Compound; Space group; System; Theory; Remark; Result
O_i in an amorphous-Al2O3 stack bounded by W(110) electrodes, with 6.2 more O atoms per nm²; -; N = 8.8×10¹³ cm⁻², inside the electrode at 3.3 Å from interface 1; hybrid DFT (HSE06); one site in one model; Bader charge of the O atom -1.36 e
2H-molybdenum diselenide; -; oxygen atom occupying a selenium lattice site; r2SCAN+rVV10; -; Bader charge of the O atom (defect charge 0) -1.08 e
Si2CN4 (silicon carbodiimide nitride); No. 41; oxygen interstitial defect; DFT (r2SCAN); this charge state isn't settled; Bader charge of the O atom (defect charge +1) -0.90 e
α-germanium monotelluride; -; oxygen atom occupying a tellurium lattice site; r2SCAN+rVV10; -; Bader charge of the O atom (defect charge 0) -1.25 e
Ti on Mo's site beside O on S's site in free-standing monolayer 2H-MoS2; -; -; hybrid DFT (HSE06); such sites, shapes and spins missed their lab check; Bader charge of the O atom (charge -2) -1.13 e
interstitial O in a stack of amorphous Al2O3 between Ru(0001) electrodes; -; 3.5 Å inside the electrode from interface 1, 10.5×10¹³ per cm²; DFT (PBEsol); one site in one model; Bader charge of the O atom -0.94 e
N site occupied by O in a stack of amorphous HfO2 between two TaN(001) contacts; -; electrode plane in contact with the oxide, interface 1, first shell of 1 Hf + 5 Ta, defect coverage 8.0×10¹³ cm⁻²; LAK; one site in one model; Bader charge of the O atom -1.45 e
N site occupied by O in a stack of amorphous Ta2O5 between two TiN(001) contacts; -; in the electrode, 4.2 Å from interface 1, coordinated by 6 Ti, 8.6×10¹³ cm⁻²; hybrid DFT (HSE06); one site in one model; Bader charge of the O atom -1.49 e
O interstitial in an amorphous HfO2 stack between TiN(001) electrodes with 5.2 nm⁻² excess O; -; N = 8.6×10¹³ cm⁻², inside the electrode at 2.3 Å from interface 1; hybrid DFT (HSE06); "one site in one model; the defect moves or rebonds away from this site"; Bader charge of the O atom -1.44 e
GeSi3; No. 115; oxygen interstitial defect, atomically ordered alloy; DFT (r2SCAN); may be far off, from a poor partition; Bader charge of the O atom (defect charge 0) -1.72 e
O_i defect in an MIM stack, Pt(111)/a-HfO2/Pt(111); -; N = 9.9×10¹³ cm⁻², inside the electrode at 2.9 Å from interface 1; LAK; "one site in one model; run without spin"; Bader charge of the O atom -0.86 e
W(110)/m-HfO2(010)/W(110) stack with an interstitial O; -; N = 9.4×10¹³ cm⁻², inside the electrode at 2.5 Å from interface 1; LAK; one site in one model; Bader charge of the O atom -1.35 e